DFT results

Q: What does r2SCAN with spin-orbit coupling give for HgCdSi2As4 in I-4, #82?
A: The overall weight of one spin axis in the VB-edge spin texture with the r2SCAN meta-GGA is 50 %, the spin splitting at the bottom of the conduction band with the r2SCAN meta-GGA is 0.000 meV, the linear-in-k spin-splitting parameter of the conduction band edge from r²SCAN is 0.20 eV Å, the relative weight of the Rashba component in the r2SCAN conduction-band-edge spin texture is 0.00 %, the uniaxial spin fraction at the CB edge (r2SCAN) is 50 % and the r2SCAN overall share of conduction-band-edge spins along a single axis is 50 %.